{"formula": "InSbS₃", "sg": "Pnma", "case": "sulfur-on-indium antisite defect (S_{In})", "xc": "hybrid DFT (HSE06)", "transition level (−/+) above Ev [eV]": 1.45, "transition level (−/+) below Ec [eV]": 0.70}
{"formula": "BaS2", "sg": "C2/c", "case": "F on S's site", "xc": "DD-RSH-CAM", "transition level (−/+) above Ev [eV]": 1.57, "transition level (−/+) below Ec [eV]": 1.90}
{"formula": "Ba₄AgAuO₆", "sg": "Cmcm", "case": "oxygen self-interstitial (Oᵢ)", "xc": "r2SCAN with HSE06 band edges", "remark": "further charges may be stable", "acceptor level (−/0) above Ev [eV]": 0.98, "acceptor level (−/0) below Ec [eV]": 2.08, "double acceptor level (2−/−) above Ev [eV]": 2.22, "double acceptor level (2−/−) below Ec [eV]": 0.84}
{"formula": "Ga3AlN4", "sg": "Pm", "case": "N vacancy, site 1a at 0.88 0 0.67", "xc": "DD-RSH-CAM", "remark": "further charges may be stable", "transition level (+/3+) above Ev [eV]": 0.83, "transition level (+/3+) below Ec [eV]": 3.43, "donor level (0/+) above Ev [eV]": 3.81, "donor level (0/+) below Ec [eV]": 0.44, "acceptor level (−/0) above Ev [eV]": 4.00, "acceptor level (−/0) below Ec [eV]": 0.25}
{"formula": "CaMgSi", "sg": "Pnma", "case": "calcium vacancy defect (Vac_{Ca})", "xc": "hybrid DFT (HSE06)", "acceptor level (−/0) above Ev [eV]": 0.00, "acceptor level (−/0) below Ec [eV]": 0.29, "double acceptor level (2−/−) above Ev [eV]": 0.03, "double acceptor level (2−/−) below Ec [eV]": 0.27}
{"formula": "CdZnTe₂", "sg": "R3m", "case": "tellurium-site nitrogen (N_{Te}), 3a (0, 0, 0.62)", "xc": "hybrid DFT (HSE06)", "acceptor level (−/0) above Ev [eV]": 0.06, "acceptor level (−/0) below Ec [eV]": 1.62}
{"formula": "ZnInPS", "sg": "R3m", "case": "phosphorus-on-sulfur antisite defect (P_{S})", "xc": "r2SCAN with HSE06 band edges", "acceptor level (−/0) above Ev [eV]": 0.05, "acceptor level (−/0) below Ec [eV]": 1.64}
{"formula": "wurtzite AlN", "sg": "P63mc", "case": "Ce on Al's site", "xc": "hybrid DFT (HSE06)", "donor level (0/+) above Ev [eV]": 2.57, "donor level (0/+) below Ec [eV]": 3.03}
{"formula": "B2AsP", "sg": "P-4m2", "case": "O on As's site", "xc": "hybrid DFT (HSE06)", "donor level (0/+) above Ev [eV]": 0.47, "donor level (0/+) below Ec [eV]": 1.33, "acceptor level (−/0) above Ev [eV]": 1.35, "acceptor level (−/0) below Ec [eV]": 0.46}
{"formula": "Ba₂TiOF₆", "sg": "Cc", "case": "barium vacancy defect (Vac_{Ba}), 4a (0, 0.12, 0)", "xc": "DD-RSH-CAM", "double acceptor level (2−/−) above Ev [eV]": 3.82, "double acceptor level (2−/−) below Ec [eV]": 4.94}
{"formula": "LaHPo", "sg": "P6̄m2", "case": "lanthanum vacancy defect (Vac_{La})", "xc": "r2SCAN with HSE06 band edges", "double donor level (+/2+) above Ev [eV]": 0.21, "double donor level (+/2+) below Ec [eV]": 2.02, "transition level (−/+) above Ev [eV]": 0.47, "transition level (−/+) below Ec [eV]": 1.76, "transition level (3−/−) above Ev [eV]": 1.73, "transition level (3−/−) below Ec [eV]": 0.51}
{"formula": "Ba3In2O6", "sg": "I4/mmm", "case": "Sn on In's site", "xc": "hybrid DFT (HSE06)", "donor level (0/+) above Ev [eV]": 2.09, "donor level (0/+) below Ec [eV]": 0.01}